Task: estimate the PBEsol result for a substitutional Ga impurity at the Fe site (Ga_Fe) in FeCo3 (space group P-6m2) (1 in 9).
Answer: density of electronic states g(E) within roughly 0.4 eV on either side of the Fermi level 1.162 states/eV per atom, spin polarization near the Fermi level -29.89 %, net magnetic moment of the simulation cell (spin only) 58.75 μ_B and maximum local spin moment 2.200 μ_B